Computed values

PBEsol predicts that O8 Ti1 V3 (#6) has a computed energy band gap of 0.0 eV.
GAM gives C2 Mg2 Ta1 Ti3 (#156) a computed energy band gap of 0.0 eV.
r2SCAN predicts that Mg4 O8 Sn1 Ti1 (#2) (under biaxial strain of -0.5% in the (001) plane) has a computed energy band gap of 3.1 eV.
PBEsol gives BaVCl6 (R-3) (spins parallel) a computed energy band gap of 0.0 eV.
r2SCAN gives Cd1 Ge1 Se4 Zn1 (#82) (under biaxial strain of -3% in the (001) plane) a computed energy band gap of 1.3 eV.
LDA gives Ba1 Pt1 (#194) a computed energy band gap of 0.0 eV.
GW (G0W0 from PBEsol) predicts that Ag6Si2O7 (P2/c) (-1.5% uniaxial strain along [010]) has a computed energy band gap of 1.1 eV.
HSE06 gives CsHTe (P21/m) a computed energy band gap of 3.4 eV.